Calculated properties

Calculations on interstitial O near the interface of amorphous HfO2 on amorphous InGaZnO4 (3.8 Å into the amorphous HfO2 from interface 1, bonded to 3 Hf at charge +2, bonded to 1 Ga + 2 Hf + 1 In at charge -2) with r2SCAN (remark: one site in one model; the defect moves or rebonds away from this site; its depth differs with its charge; the same calculation in HSE06 missed its lab check) yield an ε(0/-2) − E$_{VBM}$, a-InGaZnO$_{4}$ of 1.12 eV.
With TASK, we obtain for oxygen vacancy with incorporated sulfur near the interface between amorphous SiO$_{2}$ and the amorphous InGaZnO$_{4}$ beneath it (0.3 Å into the amorphous SiO2 from interface 1) (remark: one site in one model; one charge is only metastable; the passivant doesn't stay bonded at the defect; includes a wider rearrangement of the stack; an unsure charge correction; its depth differs with its charge; the same calculation in HSE06 missed its lab check) an ε(+6/+5) − E$_{VBM}$, a-InGaZnO$_{4}$ of -1.42 eV and an ε(+5/+4) − E$_{VBM}$, a-InGaZnO$_{4}$ of -0.42 eV.
Calculations on Mg replacing Ga near the interface of an amorphous Al$_{2}$O$_{3}$ layer on amorphous InGaZnO$_{4}$ (0.2 Å into the amorphous InGaZnO4 from interface 2, at a site bonded to 5 O) with TASK (remark: one site in one model; a metastable level in HSE06; the glass itself may hold the carrier; the same calculation in HSE06 missed its lab check) yield an ε(0/-1) − E$_{VBM}$, a-InGaZnO$_{4}$ of 0.52 eV.